DFT results

ordered PbTe0.5S0.5 (P4/mmm)
functional: DFT-PBEsol
lattice constant a: 4.389 Å
lattice constant c: 6.210 Å
density: 7.971 g/cm³
mean distance to the nearest neighbour: 3.103 Å

HfZrO4 (I41/a), +4.5% biaxial strain in the (001) plane, other dimensions held
functional: SevenNet-l3i5 (machine-learned potential)
energy relative to the unstrained cell: 74.81 meV/atom
mean in-plane stress, positive in tension: 20.03 GPa

iridium ditelluride (IrTe2) (P-3m1), under biaxial strain of +1.5% in the (11-20) plane, other dimensions fixed
functional: PBE+D3(BJ)
density of states within about 0.2 eV of the Fermi level: 0.590 states/eV per atom
mean Fermi velocity: 5.680 10⁵ m/s
energy relative to the unstrained cell: 4.830 meV/atom
mean in-plane stress, positive in tension: 2.066 GPa

bismuth niobate (BiNbO4) (Cmmm)
functional: DFT-PBEsol
lowest optical phonon at the zone centre (negative if imaginary): -172.2 cm⁻¹
mean electronic relative permittivity: 7.918